Computed values

Formula; Case; Functional; Remark; Result
a-Ga-Zn-O (cation ratio Ga:Zn = 5:1); "O atom (bonded to 3 Ga and 1 Zn; to 2 Ga and 1 Zn without the defect; 2.88 Å from the defect) at an O vacancy (charge +2; the missing O was bonded to 2 Ga and 1 Zn; nearest metals Zn at 2.2 Å, Ga at 2.4 Å, Ga at 2.9 Å, Zn at 3.3 Å and Ga at 3.3 Å)"; LAK on r²SCAN geometries; "such values missed their lab check; a learned potential made the glass; includes a lasting rearrangement of the glass"; nuclear quadrupole coupling constant C_Q of ¹⁷O 5.36 MHz
a-Ga-Zn-O (cation ratio Ga:Zn = 1:5); "O atom (bonded to 1 Ga and 3 Zn; 3.37 Å from the defect) at interstitial H (charge +1; as a hydroxyl; nearest metals Zn at 2.5 Å, Zn at 2.5 Å, Zn at 2.6 Å, Zn at 2.8 Å and Zn at 2.9 Å)"; HSE06 on r²SCAN geometries; "such values missed their lab check; a learned potential made the glass; includes a lasting rearrangement of the glass"; nuclear quadrupole coupling constant C_Q of ¹⁷O -3.47 MHz
a-Ga-Zn-O (cation ratio Ga:Zn = 1:1); "O atom (bonded to 2 Ga and 1 Zn; 3.14 Å from the defect) at an O vacancy holding one H (charge -1; as H on metal; the missing O was bonded to 2 Ga and 1 Zn; nearest metals Ga at 1.2 Å, Ga at 1.8 Å, Zn at 2.1 Å, Ga at 3.4 Å and Ga at 3.7 Å)"; r2SCAN; "such values missed their lab check; a learned potential made the glass; metals trap two of the electrons"; "nuclear quadrupole coupling constant C_Q of ¹⁷O 6.20 MHz; quadrupolar asymmetry 0.44"
a-In-Zn-O (cation ratio In:Zn = 1:3); "O atom (bonded to 2 In and 2 Zn; 2.59 Å from the defect) at an O vacancy holding one H (charge +1; as H on metal; the missing O was bonded to 3 In and 1 Zn; nearest metals In at 2.0 Å, In at 2.3 Å, Zn at 2.6 Å, In at 2.7 Å and In at 3.6 Å)"; r2SCAN; "such values missed their lab check; a learned potential made the glass"; "nuclear quadrupole coupling constant C_Q of ¹⁷O -3.36 MHz; quadrupolar asymmetry 0.18"
a-In-Ga-O (cation ratio In:Ga = 3:1); "O atom (bonded to 2 In and 1 Ga; 3.56 Å from the defect) at interstitial H (charge -1; as H on metal; nearest metals Ga at 1.6 Å, In at 2.4 Å, In at 3.1 Å, In at 3.3 Å and Ga at 3.6 Å)"; r2SCAN; "such values missed their lab check; a learned potential made the glass; usually not the lowest form at this charge; includes a lasting rearrangement of the glass"; "nuclear quadrupole coupling constant C_Q of ¹⁷O 5.50 MHz; quadrupolar asymmetry 0.20"
a-In-Ga-O (cation ratio In:Ga = 1:2); "O atom (bonded to 1 In and 2 Ga; 2.97 Å from the defect) at an O vacancy (charge +2; the missing O was bonded to 2 In and 1 Ga; nearest metals Ga at 2.1 Å, In at 2.2 Å, In at 2.4 Å, Ga at 2.9 Å and Ga at 3.4 Å)"; r2SCAN; "such values missed their lab check; a learned potential made the glass"; "nuclear quadrupole coupling constant C_Q of ¹⁷O 6.01 MHz; quadrupolar asymmetry 0.24"
amorphous indium gallium zinc oxide with an atomic ratio of In:Ga:Zn = 5:1:3; O atom (bonded to 2 In and 2 Zn at 1.99 to 2.19 Å), quenched, defect-free, sample ID 6; LAK on r²SCAN geometries; "such values missed their lab check; a learned potential made the glass"; nuclear quadrupole coupling constant C_Q of ¹⁷O 3.16 MHz
amorphous In-Ga oxide (In:Ga = 1:1); "O atom (bonded to 2 In and 1 Ga; 2.84 Å from the defect) at interstitial H (charge -1; as H on metal; nearest metals In at 1.7 Å, Ga at 2.7 Å, In at 2.8 Å, Ga at 2.8 Å and Ga at 3.4 Å)"; LAK on r²SCAN geometries; "such values missed their lab check; a learned potential made the glass; usually not the lowest form at this charge"; nuclear quadrupole coupling constant C_Q of ¹⁷O 5.75 MHz